Simulation summary

Mg8FeIn7F40 (space group C2), (40-1) surface by r2SCAN => surface energy 0.6 J/m²
12R-Cs2NaCrF6, (01-12) surface by r2SCAN+rVV10 => electron affinity Eea calculated with a semilocal XC functional 0.78 eV, semi-local DFT ionization potential (IP) 4.41 eV
Ti3InO (space group Pm-3m), (211) surface by r2SCAN => surface energy 1.6 J/m²
Ba(ClO3)2 (space group Fdd2) by HSE06 with spin-orbit coupling where it matters, over all directions => average electron effective mass 4.54 m0